r²SCAN+SOC gives SnCoMn2 (Imm2) an anisotropy constant K of 0.73 MJ/m³ and an anisotropy energy E_ani of 0.092 meV per magnetic atom.

r2SCAN meta-GGA predicts that Al2MgSr8 (Immm) has a maximum ρλ over the transport axes of 62.5 ×10⁻¹⁶ Ω m².

r2SCAN meta-GGA predicts that KZn2BO3Cl2 (R32) (T = 300 K) has a 4ph percentage of the scattering rate of heat-carrying modes of 17 and a coherences' conductivity κC as a percentage of total lattice thermal conductivity of 13.

r²SCAN+SOC predicts that Mn2Sc3Ge3 (P6_3/mcm) has an orbital magnetic moment of manganese with spins along c of 0.016 μB and an orbital moment per Mn atom (M ∥ a) of 0.013 μB.

r²SCAN+SOC gives Rh2VTi3 (P4/mmm) an orbital moment μL of V with magnetisation parallel to [110] of -0.014 μB.

r²SCAN+rVV10 gives HgZnTe2 (Pmn21) an electric field gradient Vzz at Hg of -3.19 ×10²¹ V/m², an asymmetry parameter η of the Hg EFG tensor of 0.62, a magnitude of the Hg quadrupole coupling constant of 29.9 MHz and a highest Hg NQR frequency of 15.9 MHz.

r²SCAN+rVV10 gives the Mössbauer signal from 197Au nuclei in Au2BaSiS4 (I222) a quadrupole splitting (QS) at the Au site of -4.70 mm/s, an electric field gradient Vzz at Au of -44.3 ×10²¹ V/m² and an asymmetry parameter η of the Au EFG tensor of 0.01.

r²SCAN+rVV10 shifted to the HSE06 gap predicts that Cs2RhO3 (Cmcm) has a 589 nm absorption coefficient due to k-conserving transitions of 5.9 per μm.

r2SCAN meta-GGA gives Pt2MgCaSi2 (P-3m1) a visible light transmittance of a 10 nm film of 40 %.

r2SCAN meta-GGA gives SnV2Ta (P4/mmm) (remark: The state that began with all its spins parallel has moments of quite other sizes, and lies 78 meV per spin above this order in r2SCAN, which is far more than in the model. So its spins don't follow the model, and none of these values can be relied on) a paramagnetic Curie–Weiss temperature of 799 K.

HSE06 hybrid DFT predicts that the Rh_Sr defect in TaRhSr2O6 (I4/m) has a (0/-1) thermodynamic transition level above the valence band edge of 2.02 eV, a (0/-1) thermodynamic transition level below the conduction band edge of 1.00 eV, a (-1/-2) thermodynamic transition level above the valence band edge of 2.90 eV and a (-1/-2) thermodynamic transition level below the conduction band edge of 0.12 eV.

HSE06 hybrid DFT predicts that Al on Si's site next to B on C's site in 4H-SiC (P63mc) has a metastable (+4/+3) thermodynamic transition level above the valence band edge of 0.37 eV, a metastable (+4/+3) thermodynamic transition level below the conduction band edge of 2.77 eV, a metastable (+3/+2) thermodynamic transition level above the valence band edge of 0.52 eV and a metastable (+3/+2) thermodynamic transition level below the conduction band edge of 2.62 eV.

r²SCAN with HSE06 band edges predicts that the V_Zn defect in ilmenite-type ZnGeO3 (remark: further charges may be stable) has a (+3/+2) thermodynamic transition level above the valence band edge of 0.59 eV and a (+3/+2) thermodynamic transition level below the conduction band edge of 3.83 eV.

r2SCAN meta-GGA gives HfSc2N2 (R-3m) an unscreened free-carrier plasma energy ħω_p of 2.32 eV, a smallest principal Drude plasma energy ħω_p of 1.59 eV, a lowest volume plasmon energy Ep of 14.59 eV, a LSPR quality factor −ε′/ε″ (λ = 633 nm) of 0.25, a solar absorptance of an opaque sample of 43 % and a visible light transmittance of a 10 nm film of 38 %.

r²SCAN+rVV10 gives HgCaTlBr5 (C2/c) an electric field gradient Vzz at Hg of -10.2 ×10²¹ V/m², an asymmetry parameter η of the Hg EFG tensor of 0.10, a magnitude of the Hg quadrupole coupling constant of 95.2 MHz and a highest Hg NQR frequency of 47.7 MHz.

r2SCAN meta-GGA predicts that Ba6RhPtAu (P-31c) has an electric field gradient Vzz at Pt of -4.10 ×10²¹ V/m², an asymmetry parameter η of the Pt EFG tensor of 0.00, an electric field gradient Vzz at Au of -2.12 ×10²¹ V/m², an asymmetry parameter η of the Au EFG tensor of 0.00, a magnitude of the Au quadrupole coupling constant of 28.1 MHz and a highest Au NQR frequency of 14.0 MHz.